Relaxed structures from a DFT study of interstitial Mg at the perfect screw dislocation in BN (F-43m)

They can include metastable forms and reference structures, such as a clean host or a free molecule. Learned potentials proposed many of the starting structures, and made any amorphous part.

The defect in the perfect supercell (B288MgN288, charge -3, net moment 1 μB), relaxed in r2SCAN:
577
Lattice="13.2641 -12.5055 0 13.2641 12.5055 0 0 0 10.2107" pbc="T T T"
N 13.256 -10.941 0.005
B 14.727 -10.42 0.004
N 14.722 -8.862 0.005
N 10.306 -8.848 0.006
B 11.778 -8.335 0.005
B 16.2 -8.335 0.002
N 7.364 -6.759 0.006
N 11.772 -6.774 0.006
N 16.185 -6.782 0.005
B 13.246 -6.256 0.005
B 8.835 -6.245 0.005
N 8.834 -4.683 0.005
N 13.232 -4.695 0.01
N 17.621 -4.696 0.024
B 5.896 -4.158 0.004
B 10.306 -4.168 0.004
B 14.71 -4.178 0.006
N 5.896 -2.597 0.004
N 10.309 -2.607 0.004
N 14.717 -2.61 0.007
N 19.14 -2.591 0.002
N 23.585 -2.608 0.011
B 2.948 -2.078 0.005
B 7.367 -2.077 0.004
B 11.787 -2.092 0.004
B 16.202 -2.094 0.001
N 2.946 -0.517 0.005
N 7.368 -0.519 0.004
N 11.791 -0.534 0.004
N 16.201 -0.517 0.007
N 20.608 -0.453 0.034
N 25.054 -0.518 0.006
B 4.418 0.009 0.004
B 8.844 0 0.004
B 13.267 -0.011 0.004
B 17.678 0.011 0.009
B 22.097 0.021 0.008
B 26.519 -0.002 0.006
N 4.417 1.565 0.004
N 8.848 1.553 0.004
N 13.272 1.551 0.004
N 17.678 1.583 0.011
N 22.1 1.59 0.009
B 5.894 2.094 0.003
B 10.331 2.062 0.01
B 14.744 2.079 0.004
B 19.15 2.111 0.013
B 23.572 2.093 0.006
N 5.892 3.644 0.003
N 10.344 3.602 0.018
N 14.75 3.643 0.005
N 19.153 3.673 0.01
B 11.812 4.146 0.011
B 7.375 4.178 0.002
B 16.218 4.173 0.005
B 20.626 4.184 0.007
N 7.377 5.722 0.009
N 11.832 5.702 0.019
N 16.225 5.737 0.005
B 8.881 6.233 0.036
B 13.291 6.242 0.012
B 17.69 6.264 0.005
N 13.315 7.808 0.02
N 17.695 7.826 0.005
B 10.349 8.303 0.041
B 14.761 8.337 0.011
N 14.748 9.902 0.006
B 11.782 10.412 0.004
N 8.966 7.731 0.149
B 12.516 -10.422 1.281
N 12.514 -8.858 1.282
N 16.94 -8.859 1.28
B 9.57 -8.331 1.282
B 13.989 -8.338 1.28
N 9.568 -6.767 1.282
N 13.98 -6.779 1.282
N 18.416 -6.778 1.28
B 11.04 -6.252 1.281
B 15.46 -6.255 1.279
B 6.63 -6.24 1.281
N 6.632 -4.678 1.281
N 11.035 -4.69 1.282
N 15.44 -4.695 1.287
N 19.897 -4.698 1.281
B 8.101 -4.161 1.281
B 12.509 -4.174 1.281
B 16.925 -4.177 1.277
B 21.406 -4.201 1.281
N 3.69 -2.598 1.281
N 8.102 -2.601 1.28
N 12.514 -2.612 1.281
N 16.93 -2.605 1.282
N 21.374 -2.606 1.281
B 5.158 -2.074 1.281
B 9.576 -2.084 1.28
B 13.994 -2.093 1.279
B 18.42 -2.088 1.273
B 22.838 -2.098 1.279
N 0.736 -0.52 1.282
N 5.157 -0.515 1.281
N 9.58 -0.528 1.28
N 13.996 -0.528 1.28
N 18.409 -0.506 1.285
N 22.839 -0.515 1.283
B 2.205 0.004 1.281
B 6.631 0.007 1.28
B 11.059 -0.014 1.28
B 15.473 -0.005 1.279
B 19.885 0.023 1.29
B 24.307 -0.004 1.281
N 11.067 1.536 1.281
N 2.204 1.564 1.281
N 6.633 1.563 1.28
N 15.475 1.563 1.281
N 19.883 1.595 1.291
N 24.309 1.567 1.282
B 3.68 2.091 1.28
B 8.111 2.084 1.28
B 12.54 2.067 1.281
B 16.947 2.092 1.282
B 21.36 2.097 1.285
N 8.117 3.634 1.282
N 12.551 3.624 1.282
N 16.951 3.658 1.282
N 21.361 3.664 1.284
B 9.603 4.14 1.29
B 5.159 4.176 1.277
B 14.018 4.158 1.282
B 18.42 4.185 1.283
N 9.619 5.678 1.303
N 14.031 5.721 1.283
N 18.425 5.747 1.282
B 11.084 6.23 1.291
B 6.641 6.256 1.273
B 15.492 6.254 1.282
N 11.116 7.798 1.306
N 15.503 7.818 1.283
B 12.56 8.325 1.292
B 16.96 8.345 1.282
N 12.539 9.896 1.284
B 14.001 10.42 1.282
B 19.168 -4.176 2.549
N 13.255 -10.943 2.558
B 14.729 -10.419 2.557
N 10.305 -8.853 2.558
N 14.726 -8.86 2.557
B 11.778 -8.338 2.557
B 16.206 -8.333 2.556
N 7.363 -6.76 2.557
N 11.773 -6.775 2.557
N 16.197 -6.777 2.555
B 13.248 -6.256 2.556
B 8.834 -6.246 2.557
B 17.684 -6.25 2.554
N 8.834 -4.684 2.557
N 13.237 -4.695 2.555
N 17.668 -4.692 2.553
B 5.898 -4.158 2.557
B 10.305 -4.168 2.557
B 14.714 -4.176 2.553
N 5.896 -2.597 2.557
N 10.309 -2.608 2.557
N 14.719 -2.609 2.554
N 19.15 -2.603 2.554
N 23.587 -2.615 2.562
B 2.949 -2.077 2.557
B 7.367 -2.077 2.557
B 11.787 -2.092 2.556
B 16.201 -2.088 2.553
B 20.632 -2.099 2.558
N 2.947 -0.516 2.557
N 7.368 -0.519 2.557
N 11.791 -0.536 2.556
N 16.2 -0.518 2.555
N 20.623 -0.509 2.559
N 25.05 -0.523 2.559
B 4.419 0.009 2.557
B 8.844 -0.002 2.556
B 13.268 -0.012 2.556
B 17.677 0.005 2.555
B 22.096 -0.003 2.559
B 26.519 -0.003 2.558
N 13.273 1.548 2.556
N 4.418 1.566 2.557
N 8.849 1.551 2.556
N 17.677 1.579 2.556
N 22.097 1.573 2.559
B 5.896 2.092 2.556
B 10.332 2.06 2.554
B 14.745 2.077 2.557
B 19.15 2.107 2.557
B 23.569 2.084 2.558
N 5.896 3.646 2.556
N 10.345 3.603 2.553
N 14.752 3.641 2.556
N 19.152 3.671 2.557
B 11.814 4.144 2.555
B 7.379 4.169 2.556
B 16.219 4.172 2.557
B 20.626 4.182 2.558
N 7.382 5.721 2.557
N 11.832 5.702 2.555
N 16.227 5.736 2.557
B 8.868 6.229 2.561
B 13.294 6.241 2.555
B 17.692 6.264 2.557
N 8.865 7.798 2.587
N 13.313 7.807 2.555
N 17.697 7.826 2.557
B 10.343 8.317 2.564
B 14.763 8.337 2.556
N 14.749 9.902 2.558
B 11.787 10.411 2.56
B 12.515 -10.424 3.834
N 12.513 -8.859 3.833
N 16.941 -8.858 3.832
B 9.569 -8.332 3.833
B 13.989 -8.339 3.833
N 9.568 -6.768 3.833
N 13.98 -6.779 3.831
N 18.417 -6.775 3.83
B 11.04 -6.253 3.833
B 15.459 -6.255 3.831
B 6.63 -6.241 3.833
N 6.632 -4.679 3.833
N 11.036 -4.69 3.832
N 15.434 -4.695 3.82
N 19.892 -4.692 3.832
B 8.101 -4.161 3.833
B 12.51 -4.174 3.831
B 16.911 -4.176 3.822
N 3.691 -2.598 3.833
N 8.102 -2.601 3.833
N 12.515 -2.612 3.832
N 16.921 -2.602 3.824
B 5.158 -2.074 3.833
B 9.577 -2.085 3.833
B 13.995 -2.093 3.833
B 18.402 -2.078 3.828
B 22.836 -2.102 3.843
N 0.734 -0.521 3.834
N 5.158 -0.515 3.833
N 9.58 -0.528 3.833
N 13.997 -0.528 3.833
N 18.404 -0.501 3.825
N 22.834 -0.519 3.837
B 2.205 0.004 3.834
B 6.631 0.007 3.833
B 11.06 -0.015 3.831
B 15.474 -0.006 3.833
B 19.88 0.029 3.822
B 24.304 -0.008 3.837
N 11.068 1.534 3.829
N 2.204 1.565 3.833
N 6.633 1.563 3.833
N 15.476 1.563 3.833
N 19.881 1.596 3.825
N 24.307 1.565 3.834
B 3.68 2.092 3.833
B 8.111 2.082 3.832
B 12.541 2.065 3.831
B 16.948 2.09 3.832
B 21.359 2.095 3.832
N 8.119 3.632 3.83
N 12.552 3.623 3.829
N 16.951 3.657 3.833
N 21.361 3.663 3.833
B 9.61 4.127 3.818
B 5.159 4.178 3.833
B 14.019 4.157 3.831
B 18.42 4.184 3.833
N 9.629 5.661 3.806
N 14.032 5.72 3.829
N 18.424 5.747 3.833
B 11.095 6.221 3.821
B 6.643 6.258 3.834
B 15.494 6.253 3.831
N 11.133 7.792 3.809
N 15.505 7.818 3.83
B 12.572 8.323 3.82
B 16.961 8.345 3.832
N 12.539 9.893 3.834
B 14.002 10.419 3.835
B 21.398 -4.201 3.865
N 21.364 -2.609 3.853
N 9.015 7.682 5.005
N 13.253 -10.944 5.11
B 14.727 -10.421 5.11
N 10.305 -8.851 5.109
N 14.722 -8.862 5.108
B 11.777 -8.337 5.109
B 16.201 -8.334 5.11
N 7.364 -6.759 5.109
N 11.771 -6.775 5.108
N 16.186 -6.781 5.106
B 13.245 -6.257 5.108
B 8.835 -6.245 5.109
B 17.666 -6.245 5.108
N 8.834 -4.683 5.109
N 13.232 -4.695 5.103
N 17.602 -4.691 5.074
B 5.896 -4.158 5.11
B 10.307 -4.168 5.109
B 14.709 -4.178 5.106
B 19.06 -4.165 5.078
N 5.896 -2.597 5.11
N 10.309 -2.608 5.109
N 14.719 -2.61 5.107
N 19.107 -2.574 5.093
N 23.576 -2.625 5.109
B 2.949 -2.077 5.11
B 7.367 -2.077 5.109
B 11.787 -2.092 5.109
B 16.202 -2.094 5.113
B 20.578 -2.008 5.096
N 2.947 -0.516 5.109
N 7.368 -0.52 5.109
N 11.792 -0.534 5.109
N 16.202 -0.518 5.108
N 25.046 -0.524 5.112
N 20.598 -0.45 5.081
B 4.418 0.009 5.109
B 8.844 -0.002 5.109
B 13.268 -0.011 5.11
B 17.678 0.01 5.108
B 22.088 0.011 5.11
B 26.516 -0.004 5.111
N 4.418 1.567 5.109
N 8.849 1.55 5.107
N 13.273 1.55 5.109
N 17.678 1.581 5.106
N 22.097 1.584 5.108
B 5.895 2.095 5.109
B 10.333 2.056 5.101
B 14.745 2.078 5.11
B 19.149 2.109 5.105
B 23.569 2.088 5.111
N 5.895 3.649 5.108
N 10.35 3.589 5.091
N 14.75 3.642 5.109
N 19.153 3.672 5.107
B 11.815 4.14 5.1
B 7.377 4.175 5.11
B 16.218 4.172 5.11
B 20.626 4.184 5.108
N 7.388 5.728 5.099
N 11.84 5.696 5.093
N 16.225 5.736 5.109
B 8.901 6.171 5.073
B 13.297 6.24 5.101
B 17.69 6.263 5.11
N 13.328 7.806 5.092
N 17.695 7.826 5.11
B 10.401 8.302 5.082
B 14.767 8.336 5.102
N 14.75 9.902 5.109
B 11.779 10.41 5.115
N 19.644 -4.689 6.296
N 9.656 5.595 6.337
N 11.208 7.785 6.34
B 12.513 -10.423 6.386
N 12.511 -8.859 6.385
N 16.934 -8.861 6.384
B 9.571 -8.327 6.386
B 13.983 -8.341 6.386
N 9.568 -6.765 6.385
N 13.97 -6.783 6.383
N 18.398 -6.776 6.38
B 11.041 -6.251 6.385
B 15.447 -6.258 6.387
B 6.629 -6.24 6.386
B 19.883 -6.201 6.37
N 6.631 -4.679 6.386
N 11.037 -4.69 6.385
N 15.407 -4.697 6.369
B 8.101 -4.161 6.386
B 12.511 -4.174 6.385
B 16.91 -4.194 6.417
N 3.689 -2.598 6.386
N 8.102 -2.601 6.386
N 12.516 -2.612 6.385
N 16.918 -2.603 6.389
N 21.234 -2.354 6.375
B 5.157 -2.075 6.386
B 9.577 -2.084 6.386
B 13.996 -2.094 6.387
B 18.392 -2.068 6.4
B 22.786 -2.115 6.39
N 0.735 -0.52 6.386
N 5.157 -0.516 6.386
N 9.58 -0.527 6.386
N 13.998 -0.528 6.386
N 18.402 -0.485 6.382
N 22.831 -0.501 6.389
B 2.204 0.004 6.386
B 6.63 0.008 6.386
B 11.059 -0.012 6.386
B 15.476 -0.005 6.387
B 24.298 -0.003 6.389
B 19.875 0.057 6.384
N 11.066 1.539 6.385
N 2.202 1.563 6.385
N 6.631 1.562 6.385
N 15.476 1.564 6.386
N 19.879 1.614 6.379
N 24.308 1.571 6.386
B 3.678 2.092 6.385
B 8.108 2.084 6.385
B 12.538 2.069 6.386
B 16.948 2.091 6.386
B 21.361 2.107 6.385
N 8.116 3.631 6.381
N 12.548 3.627 6.384
N 16.951 3.658 6.386
N 21.362 3.67 6.385
B 9.618 4.103 6.362
B 5.15 4.188 6.386
B 14.015 4.16 6.386
B 18.42 4.184 6.386
N 14.026 5.723 6.385
N 18.424 5.746 6.386
B 11.114 6.208 6.367
B 15.489 6.254 6.386
N 15.499 7.818 6.385
B 8.732 7.952 6.412
B 12.6 8.32 6.363
B 16.957 8.344 6.386
N 12.543 9.896 6.384
B 14.001 10.422 6.387
B 20.795 -3.771 6.706
N 9.332 7.463 7.593
N 13.253 -10.944 7.662
B 14.723 -10.423 7.662
N 14.715 -8.869 7.661
N 10.307 -8.843 7.662
B 11.778 -8.334 7.662
B 16.189 -8.339 7.661
N 7.364 -6.758 7.663
N 11.771 -6.773 7.662
N 16.161 -6.804 7.66
B 13.245 -6.257 7.662
B 8.835 -6.244 7.662
B 17.641 -6.217 7.663
N 8.835 -4.683 7.662
N 13.232 -4.695 7.662
N 17.486 -4.737 7.665
B 5.896 -4.158 7.663
B 10.307 -4.167 7.662
B 14.711 -4.181 7.663
B 19.542 -3.998 7.679
N 5.895 -2.597 7.662
N 10.31 -2.607 7.662
N 14.718 -2.611 7.663
N 23.569 -2.629 7.665
N 19.106 -2.49 7.687
B 2.947 -2.078 7.663
B 7.367 -2.077 7.662
B 11.787 -2.091 7.662
B 16.204 -2.093 7.665
B 20.586 -1.922 7.693
N 2.946 -0.517 7.662
N 7.368 -0.519 7.662
N 11.791 -0.533 7.662
N 16.202 -0.515 7.664
N 25.049 -0.521 7.662
N 20.599 -0.379 7.674
B 4.417 0.01 7.662
B 8.844 0 7.662
B 13.268 -0.01 7.662
B 17.678 0.013 7.667
B 22.095 0.044 7.667
B 26.515 -0.004 7.661
N 4.417 1.566 7.661
N 8.848 1.553 7.662
N 13.272 1.552 7.663
N 17.679 1.584 7.664
N 22.103 1.605 7.663
B 5.894 2.098 7.66
B 10.33 2.064 7.664
B 14.744 2.079 7.663
B 19.15 2.113 7.665
B 23.573 2.1 7.663
N 10.344 3.602 7.665
N 14.749 3.644 7.663
N 5.892 3.65 7.659
N 19.153 3.674 7.663
B 11.808 4.147 7.664
B 7.373 4.192 7.657
B 16.217 4.173 7.663
B 20.627 4.185 7.663
N 11.829 5.704 7.665
N 16.224 5.737 7.663
N 7.389 5.752 7.654
B 8.984 6.103 7.669
B 13.289 6.245 7.664
B 17.689 6.263 7.663
N 13.315 7.808 7.666
N 17.694 7.826 7.663
B 10.502 8.24 7.67
B 14.759 8.336 7.665
N 14.747 9.902 7.663
B 11.771 10.409 7.662
Mg 21.437 -4.173 8.744
B 12.517 -10.417 8.939
N 12.514 -8.855 8.94
N 16.929 -8.87 8.938
B 9.571 -8.326 8.94
B 13.985 -8.339 8.938
N 9.569 -6.764 8.94
N 13.971 -6.782 8.94
N 18.381 -6.806 8.936
B 11.041 -6.251 8.939
B 15.447 -6.257 8.936
B 6.63 -6.24 8.939
B 19.854 -6.232 8.935
N 6.631 -4.679 8.939
N 11.036 -4.689 8.939
B 8.101 -4.161 8.939
B 12.511 -4.174 8.94
B 16.914 -4.195 8.911
N 3.689 -2.598 8.939
N 8.102 -2.601 8.938
N 12.515 -2.612 8.939
N 16.916 -2.602 8.943
N 21.36 -2.321 8.949
B 5.157 -2.074 8.939
B 9.577 -2.084 8.938
B 13.996 -2.094 8.939
B 18.391 -2.068 8.945
B 22.821 -2.038 8.943
N 0.734 -0.521 8.939
N 5.157 -0.515 8.938
N 9.58 -0.526 8.938
N 13.997 -0.528 8.939
N 22.864 -0.461 8.94
B 2.203 0.003 8.939
B 6.63 0.009 8.938
B 11.059 -0.011 8.939
B 15.475 -0.005 8.94
B 24.314 0.017 8.939
N 11.065 1.54 8.941
N 2.2 1.56 8.939
N 6.631 1.564 8.937
N 15.476 1.564 8.94
N 24.317 1.583 8.94
B 3.674 2.088 8.938
B 8.108 2.087 8.937
B 12.538 2.07 8.94
B 16.948 2.092 8.941
B 21.361 2.109 8.943
N 8.115 3.637 8.939
N 12.547 3.628 8.941
N 16.951 3.659 8.94
N 21.362 3.671 8.941
B 5.141 4.175 8.934
B 14.014 4.161 8.94
B 18.42 4.184 8.941
N 14.025 5.723 8.942
N 18.424 5.747 8.94
B 15.489 6.255 8.941
N 15.498 7.818 8.942
B 16.957 8.345 8.94
N 12.538 9.895 8.942
B 13.998 10.42 8.939
N 19.682 -4.767 8.976
N 15.407 -4.697 8.955
N 18.401 -0.482 8.953
B 19.877 0.06 8.956
N 19.879 1.616 8.952
B 9.61 4.122 8.962
N 9.643 5.633 8.985
B 11.097 6.219 8.959
N 11.167 7.787 8.988
B 12.58 8.324 8.964
B 17.668 -6.251 10.208
B 19.116 -4.191 10.196
B 20.632 -2.036 10.205
